DFT results

gaseous SnH3(NCO)⁺, doublet, cation of: trihydrido(isocyanato)tin / ωB97X-D3(BJ) / Hirshfeld charge on the Sn atom: 0.71 e / Hirshfeld charge on each H atom: -0.01 e / Hirshfeld charge on the isocyanato ligand: 0.33 e / Hirshfeld spin population on the Sn atom: 0.02 / Hirshfeld spin population on each H atom: 0.02 / Hirshfeld spin population on the isocyanato ligand: 0.96
gaseous SnF4(CO), name: carbonyltetrafluorotin / ωB97X-D3(BJ) / Hirshfeld charge on the Sn atom: 0.89 e / Hirshfeld charge on each F atom: -0.26 e / Hirshfeld charge on the carbonyl ligand: 0.15 e
gaseous Sn(iPr)(NMe2)2⁺, singlet, cation of: bis(dimethylamido)(isopropyl)tin / ωB97X-D3(BJ) / Hirshfeld charge on the Sn atom: 0.75 e / Hirshfeld charge on the isopropyl ligand: 0.15 e / Hirshfeld charge on each dimethylamido ligand: 0.05 e
gaseous SnMe2(CF3), name: dimethyl(trifluoromethyl)tin / ωB97X-D3(BJ) / Hirshfeld charge on the Sn atom: 0.39 e / Hirshfeld charge on each methyl ligand: -0.08 e / Hirshfeld charge on the trifluoromethyl ligand: -0.22 e / Hirshfeld spin population on the Sn atom: 0.72 / Hirshfeld spin population on each methyl ligand: 0.1 / Hirshfeld spin population on the trifluoromethyl ligand: 0.07
gaseous SnMe3(SiH3)⁻, doublet, anion of: trimethyl(silyl)tin / ωB97X-D3(BJ) (remark: the ion is at best metastable) / Hirshfeld charge on the Sn atom: 0.21 e / least positive Hirshfeld charge on one methyl ligand: -0.28 e / most positive Hirshfeld charge on one methyl ligand: -0.25 e / Hirshfeld charge on the silyl ligand: -0.44 e / Hirshfeld spin population on the Sn atom: 0.37 / lowest Hirshfeld spin population on one methyl ligand: 0.01
gaseous Sn(NMe2)2⁺, doublet, cation of: bis(dimethylamido)tin / ωB97X-D3(BJ) / Hirshfeld charge on the Sn atom: 0.57 e / least positive Hirshfeld charge on one dimethylamido ligand: 0.02 e / most positive Hirshfeld charge on one dimethylamido ligand: 0.41 e / Hirshfeld spin population on the Sn atom: 0.01 / lowest Hirshfeld spin population on one dimethylamido ligand: 0.03 / highest Hirshfeld spin population on one dimethylamido ligand: 0.95
gaseous Sn(SiH3)4⁻, doublet, anion of: tetrakis(silyl)tin / ωB97X-D3(BJ) / Hirshfeld charge on the Sn atom: -0.08 e / least positive Hirshfeld charge on one silyl ligand: -0.27 e / most positive Hirshfeld charge on one silyl ligand: -0.19 e / Hirshfeld spin population on the Sn atom: 0.31 / lowest Hirshfeld spin population on one silyl ligand: 0.01 / highest Hirshfeld spin population on one silyl ligand: 0.33
gaseous SnMe3(SiCl3), name: trimethyl(trichlorosilyl)tin / ωB97X-D3(BJ) / Hirshfeld charge on the Sn atom: 0.41 e / Hirshfeld charge on each methyl ligand: -0.09 e / Hirshfeld charge on the trichlorosilyl ligand: -0.13 e
gaseous Sn(tBu)⁻, triplet, anion of: (tert-butyl)tin / ωB97X-D3(BJ) / Hirshfeld charge on the Sn atom: -0.54 e / Hirshfeld charge on the tert-butyl ligand: -0.46 e / Hirshfeld spin population on the Sn atom: 1.77 / Hirshfeld spin population on the tert-butyl ligand: 0.23
gaseous SnCl4(NH3)⁻, doublet, anion of: amminetetrachlorotin / ωB97X-D3(BJ) / Hirshfeld charge on the Sn atom: 0.33 e / Hirshfeld charge on each Cl atom: -0.39 e / Hirshfeld charge on the ammine ligand: 0.22 e / Hirshfeld spin population on the Sn atom: 0.48 / Hirshfeld spin population on each Cl atom: 0.13 / Hirshfeld spin population on the ammine ligand: 0.00
gaseous SnH3I⁺, doublet, cation of: trihydridoiodotin / ωB97X-D3(BJ) / Hirshfeld charge on the Sn atom: 0.57 e / Hirshfeld charge on each H atom: -0.02 e / Hirshfeld charge on the I atom: 0.48 e / Hirshfeld spin population on the Sn atom: 0.02 / Hirshfeld spin population on each H atom: 0.00 / Hirshfeld spin population on the I atom: 0.96
gaseous SnCl2(NH2)2⁻, doublet, anion of: diamidodichlorotin / ωB97X-D3(BJ) / Hirshfeld charge on the Sn atom: 0.34 e / Hirshfeld charge on each Cl atom: -0.43 e / Hirshfeld charge on each amido ligand: -0.24 e / Hirshfeld spin population on the Sn atom: 0.54 / Hirshfeld spin population on each Cl atom: 0.12 / Hirshfeld spin population on each amido ligand: 0.11